Simulation summary

HISS gives the Mn_{Hf} defect in monoclinic hafnium dioxide (net spin moment: 5 μB for charge +2, 4 μB for charge +1) (remark: the spin is unsure; the host itself traps this carrier about as well; this method missed its lab check) a (2+/1+) defect level above the top of the valence band of 0.81 eV and a (2+/1+) defect level below the bottom of the conduction band of 5.76 eV.

ωB97M-V//r2SCAN+rVV10 gives the reaction Mo(cht)(CO)2* + H2 → MoH(CO)2(cht·H)* on amorphous Si3N4 with 4.3 NH2 and 4.3 NH per nm², carrying the product of Mo(cht)(CO)3 → Mo(cht)(CO)2* + CO (1.16 nm² cell) (remark: not checked against measurements; a lower path may exist; its edge-sharing tetrahedra may be unusually reactive; one patch of a glass that a learned potential made; the slab has a lower form) an Ea from the adsorbed state of 1.13 eV and an apparent activation energy relative to the separated reactants of 1.04 eV.

DFT-r2SCAN predicts that Ti at the Σ11 (113)[1-10] symmetric tilt grain boundary in fcc Ir (substituting for Ir 2.3 Å from the boundary plane, one solute atom per 0.86 nm²) (remark: this method missed its lab check) has an energy of the segregated solute minus that of the solute on a substitutional site in bulk Ir of 0.00 eV.

DFT-r2SCAN predicts that an O atom (bonded to 3 Ga; 2.84 Å from the defect) at an O vacancy holding one H (charge -1; as H on metal; the missing O was bonded to 2 Ga and 1 Zn; nearest metals Ga at 1.3 Å, Ga at 2.0 Å, Zn at 2.1 Å, Ga at 3.1 Å and Ga at 3.3 Å) in amorphous Ga-Zn-O with Ga:Zn = 2:1 (remark: such values missed their lab check; a learned potential made the glass; metals trap two of the electrons, and in HSE06 such forms are almost never as stable as charge +1) has a ¹⁷O QCC (C_Q) of 6.09 MHz and an electric field gradient asymmetry parameter of 0.40.

rev-vdW-DF2//r2SCAN+rVV10 predicts that the reaction CH3* + H* → CH4(g) (recombinative desorption) at two neighbouring top atoms (Ga-CH3 and Ga-H) on +1.5% in-plane-strained GaN(0001) surface covered with H apart from the reacting site (75% H coverage of the top-layer atoms, lateral cell area 1.08 nm²) (remark: r2SCAN+rVV10 missed its lab check on barriers) has an activation barrier of 2.32 eV and a barrier for the back reaction of the adsorbed products of 0.68 eV.

RPBE//rev-vdW-DF2 predicts that Ru(acac)3 → Ru(CH₃C(O)CHC(CH₂)O)(acac)2 + H (reactant and products adsorbed on Ru(10-11)) (acac: acetylacetonate) (remark: the barrier may be far too high, as the path may not begin at the reactant's lowest pose) has an apparent activation barrier, referenced to the gas-phase reactant of -0.42 eV.

LC-ωPBE-D3(BJ)/SMD//B3LYP-D4 with no outer waters gives the aqueous conversion of [Sn(C3H4N2)(H2O)3]²⁺ (distorted seesaw, singlet, ligand bound by 1 ring N, protonated at ring N) to [Sn(C3H4N2)(H2O)4]²⁺ (square pyramidal, singlet, ligand bound by 1 ring N, protonated at ring N) (balanced by liquid water; ligand, in any protonation state: imidazole) (remark: not checked against measurements) a standard-state Gibbs free energy change (25 °C) of 15.0 kJ mol⁻¹.

transition-state theory on RPBE with r2SCAN+rVV10's prefactor predicts that a single Ru adatom on one layer of pseudomorphic Nb on W(110) (remark: not checked against measurements; the added element's arrangement is assumed) has a rate constant k_hop(25 °C) per path, easiest direction of 220 s⁻¹, a rate constant k_hop(100 °C) per path, easiest direction of 22000 s⁻¹, a rate constant k_hop(250 °C) per path, easiest direction of 4.1e+06 s⁻¹ and a rate constant k_hop(400 °C) per path, easiest direction of 7.5e+07 s⁻¹.

r2SCAN+rVV10//rev-vdW-DF2 predicts that HCOOH(a) → HCO(a) + OH(a) on fluorine-precovered molybdenum (110) at 7.1 F nm⁻² (slab cell with a surface area of 1.12 nm²) (remark: the same calculation in rev-vdW-DF2 missed its lab check on clean surfaces' barriers; the barrier may be too high, as the path starts above the reactants' lowest state; the layer rearranges into a higher form than its reference, and a lower one may exist; any barrier to entering the layer is left out) has an apparent activation barrier, referenced to the gas-phase reactant of -1.28 eV.

a collision-limit estimate on r2SCAN-D4//PBE0-D3(BJ) gives the gas-phase reaction Ge(acnac)2 → Ge(acnac) + acnac (acnac: 4-methylamino-3-penten-2-onato) (remark: not checked against measurements) a common logarithm of an upper bound on the high-pressure-limit rate constant in s⁻¹ at 200 °C of -10.1, a common logarithm of an upper bound on the high-pressure-limit rate constant in s⁻¹ at 300 °C of -4.7 and a common logarithm of an upper bound on the high-pressure-limit rate constant in s⁻¹ at 400 °C of -0.8.

r2SCAN+rVV10 gives 1,3-dimethylimidazol-2-ylidene adsorbed on 4H-SiC(0001), with one OH on each top Si atom (coverage 1.02 × 10¹⁴ cm⁻², molecular state) (remark: an idealized termination; at best metastable, as a reacted form is lower in r2SCAN+rVV10) a net Bader charge of the adsorbate of 0.13 e and a change in vacuum level on adsorption of -1.00 eV.

PBEsol ΔSCF on r2SCAN+rVV10 geometries gives an O atom (in C9H17N2O3Zr; bonded to 2 O) of the adsorbed product of the step O-Zr(C5H5)(NMe2)2* + O3 → O-Zr(C5H5)(NMe2)(NMeCH2-OOOH)* (earlier: ZrCp(NMe2)3 binds at O-H and loses NMe2 as HNMe2) on α-cristobalite SiO2(101) with 4.9 single silanols per nm² (coverage 0.61 per nm²) (remark: not checked against measurements; the product may have lower forms; less sure, as electrons probably drifted into a level that the hole pulls down) a core-level O 1s binding-energy shift (relative to O bonded to 2 O in gaseous O3) of -6.82 eV.

r2SCAN-D4/SMD//B3LYP-D4 predicts that the aqueous cleavage of the Si-N bond of Si(NH2)(OH)2-NH2 (a cluster model of silicon nitride) by OH⁻ (3 further explicit waters, etchant at 1 mol/L, associative path) (remark: this method missed its lab check) has a ΔGRC relative to isolated reactants (T = 25 °C) of -3.7 kJ mol⁻¹, a ΔG at 25 °C from the separated reactants to the first transition state (Si–O bond formation with hydrogen transfer) of 44.8 kJ mol⁻¹, a Gibbs free energy at 25 °C of adduct intermediate Int1 referenced to the infinitely separated reactants of 20.7 kJ mol⁻¹, a ΔG(separated reactants → TS2) at 25 °C (H transfer) of 25.7 kJ mol⁻¹, a free energy of intermediate 2 (an adduct) with respect to the isolated reactants at 25 °C of 3.6 kJ mol⁻¹ and a free energy of the H-transfer transition state TS3 relative to the isolated reactants at 25 °C of 8.4 kJ mol⁻¹.

harmonic transition-state theory on rev-vdW-DF2 predicts that the dissociation of adsorbed SiCl₂OH into adsorbed SiCl₂ and OH on the Si-terminated (112) surface of tetragonal WSi₂ (remark: this method missed its lab check on barriers; no saddle, as the path falls straight to the products) has a log10 of the rate constant of the forward reaction in s⁻¹ at 200 °C of 13.0, a log10 of the rate constant of the forward reaction in s⁻¹ at 300 °C of 12.9, a log10 of the rate constant of the forward reaction in s⁻¹ at 400 °C of 12.9 and a log10 of the reverse rate constant in s⁻¹ at 300 °C, per site at unit coverages of 10.9.

r2SCAN+rVV10 predicts that an unsupported 6-cation-layer slab model of the rutile (P42/mnm) SnO₂ (100) surface (in-plane lattice constants optimized, areas taken before relaxation, unpassivated) (remark: the same calculation in HSE06 missed its lab check; the k-mesh can miss a band edge) has an IE from the bulk valence band edge (two-face mean) of 8.48 eV.

HISS gives substitutional N on the O site in amorphous In-Ga-O (In:Ga = 3:1) (O site originally coordinated by Ga (1.93 Å) and three In (2.14, 2.16 and 2.27 Å)) (remark: a learned potential made the glass; not checked against measurements, and a related check on crystals missed; a single hole may be bound too weakly; one site in one model) a (1+/0) defect level below the bottom of the conduction band of 0.55 eV, a (0/1−) defect level below the bottom of the conduction band of 1.47 eV, a (1+/0) defect level above the top of the valence band of 2.67 eV and a (0/1−) defect level above the top of the valence band of 1.75 eV.

DFT (LDA) gives h-BN-like GaN with 50% Sc substitution on the cation sublattice, layers constrained to be planar (pinned to the wurtzite polymorph's (0001) surface mesh, biaxial in-plane strain of -3%, cation disorder from a single Ga₂₄Sc₂₄N₄₈ SQS) (remark: not checked against measurements) an energy relative to the wurtzite film of 336.0 meV per formula unit.

B2GP-PLYP-D3(BJ)//ωB97X-D3(BJ) gives gaseous Ru(NH3) (name: ammineruthenium) (remark: not checked against measurements; a ground state's spin is unsure; spin-contaminated) a VEA of 0.37 eV.

PBEsol ΔSCF on r2SCAN+rVV10 geometries gives a B atom (bonded to 3 H, and to 2 Si of the surface) of intact adsorbed BH3 on Si(100)-p(2×2) (clean, buckled dimers) (adsorption density 0.85 nm⁻²) (remark: not checked against measurements; partly dissociated, with a bond stretched by over 18%) a B 1s BE shift from B with 3 bonded H neighbors in BH₃ vapor of -4.50 eV.

HSE06 on r2SCAN geometries predicts that an extra Ru atom in organosilicate glass (SiCOH) with CH2 as a quarter of its bridges (mean over cells' lowest sites) (remark: not checked against measurements; the glass is a bond-switching model) has a (2+/1+) defect level above the top of the valence band of 0.85 eV, a (1+/0) defect level above the top of the valence band of 2.83 eV and a (0/1−) defect level above the top of the valence band of 4.57 eV.

DD-r2SCAN gives the (Si_{In}–Hᵢ) defect complex in bixbyite indium sesquioxide (Ia-3) (global-minimum configuration found for each charge state) (remark: not checked against measurements) a lowest of the three principal elastic dipole components, charge +2, Fermi level pinned to the VBM (positive = lattice dilation) of -8.6 eV, an elastic dipole tensor, middle principal component, q = +2, EF at VBM, positive if the defect expands the lattice of -6.3 eV and a highest elastic dipole principal value for the defect with charge +2, Fermi level at the top of the valence band (expansion positive) of -1.0 eV.

LAK on r2SCAN geometries predicts that a Zn atom (neighbours O at 1.90, 1.96 and 2.06 Å; nearest metal Zn at 2.65 Å; 1.83 Å from the defect) with the most spin in its sphere at an O vacancy (charge +1; the missing O was bonded to 4 Zn; nearest metals Zn at 1.8 Å, Zn at 1.9 Å, Zn at 2.0 Å, Zn at 2.4 Å and Zn at 3.1 Å) in amorphous Ga-Zn oxide (Ga:Zn = 1:5) (remark: a learned potential made the glass; this form is never the stable one in HSE06) has a s-channel spin population in the atom's projector augmented-wave sphere of 0.065 electrons, a p contribution to the atom's net spin in its projector augmented-wave (PAW) sphere of 0.063 electrons and an atomic d spin population ρd within the PAW radius of 0.007 electrons.

CCSD(T)//ωB97X-D3(BJ) predicts that the gas-phase dissociative electron attachment e⁻ + HfMe4 → HfMe3 + CH3⁻ (remark: not checked against measurements) has a thermodynamic threshold (T = 0 K) of 3.45 eV.

scalar-relativistic CCSD(T) gives a two-atom system of uncharged B and Mn in free space (pair energy minus the sum of the isolated-atom energies, lowest state found) (remark: not checked against measurements) an energy relative to the separated atoms at R = 0.8 Å of 52.99 eV, an energy relative to the separated atoms at R = 1 Å of 17.70 eV, an energy relative to the separated atoms at R = 1.1 Å of 10.16 eV, an energy relative to the separated atoms at R = 1.2 Å of 5.726 eV, an energy relative to the separated atoms at R = 1.3 Å of 3.075 eV and an energy relative to the separated atoms at R = 1.4 Å of 1.522 eV.

r2SCAN+rVV10 predicts that the removal of one surface atom as GaF3(g) on rearranged form of amorphous InGaZnO4 with OH, after replacing 6.9 OH per nm² by F (1.16 nm² cell) (remark: not checked against measurements; an upper bound; one patch of a glass that a learned potential made) has a ΔE_rem (minimum over sites found, any ligands supplied by the surface) of 6.18 eV.

PBE0-D3(BJ) on r2SCAN+rVV10 geometries predicts that the reaction Si-H + H2 → Si-H + H2 of one molecule with one Si-H bond in a-SiCN:H with 39 at.% H (modeled as Si₃₆N₂₂C₂₈H₅₄) (attack at Si with 1 H, 1 N and 2 C nearest neighbors, breaking a typical 1.49 Å bond to H, itself attached to 1 Si) (remark: barely checked against measurements; the glass is a bond-switching model; other bonds change too; probably about 0.2 eV too low, to judge by coupled cluster on molecules) has a relative TS energy ΔETS (w.r.t. the gas-phase reactant and guest-free glass) of 2.44 eV and an activation barrier ΔE‡ referenced to the molecule's most stable precursor state at the bond of 2.47 eV.

TASK on r2SCAN geometries gives monoclinic β-Ga₂O₃ (C2/m) with 5.56% of the O atoms replaced by Cl (3.2×10²¹ cm⁻³) (periodic array of neutral dopants, site beside 3 Ga (1 of them tetrahedral), at the undoped r2SCAN lattice, no spin-orbit coupling) (remark: the same calculation in HSE06 missed its lab check) an optical effective mass along a of the undoped host in the rigid-band approximation at the same electron concentration of 0.648 mₑ, a Drude optical mass parallel to b for the undoped host bands rigidly filled with the same number of conduction electrons of 0.576 mₑ and an optical mass for E ⊥ ab in the rigid-band model of the undoped crystal at matched electron density of 0.571 mₑ.

ωB97X-D3(BJ) gives gaseous Ru(allyl)2(CO)⁺ (doublet, cation of: bis(allyl)(carbonyl)ruthenium) a shortest center-to-ligand Ru-C distance of 1.942 Å, a longest Ru–C distance from the central atom to a ligand of 2.249 Å, a C-Ru-allyl angle of 111 degrees and an allyl-Ru-allyl angle of 137 degrees.

rev-vdW-DF2 predicts that NiI adsorbed on Al/Ni-terminated NiAl(110) has a net Bader charge of the adsorbate of -0.96 e, an adsorption-induced work function change at a coverage of one adsorbate per 0.94 nm² of 0.02 eV and a highest unscaled harmonic adsorbate frequency ω_max of 229 cm⁻¹.

RPBE//rev-vdW-DF2 gives CH₃C(CH₂)NCCHN(ads) → CH₃C(CH)NCCHN(ads) + H(ads) on CoAl(110) with mixed Al/Co termination (remark: not checked against measurements) a reaction energy at infinite separation of the adsorbed species of -0.43 eV.

DFT-r2SCAN predicts that one N atom replacing one O atom in amorphous In-Ga-Zn oxide (In:Ga:Zn atomic ratio 2:1:3) (host O site with Ga/Zn/Zn/In neighbours originally at 1.86/1.99/2.07/2.24 Å, EF at CB minimum, w.r.t. ½N₂ and ½O₂) (remark: a learned potential made the glass; not checked against measurements, and a related check on crystals missed; a single hole may be bound too weakly; one site in one model) has an energy required to form the defect in charge state 0 of 4.65 eV.

ωB97M-V//ωB97X-D3(BJ) gives the dipolar dissociation (DD) channel e⁻ + TiFCl → F⁻ + [TiCl]⁺ + e⁻ (gas phase) (remark: not checked against measurements) a thermodynamic threshold (T = 0 K) of 9.96 eV.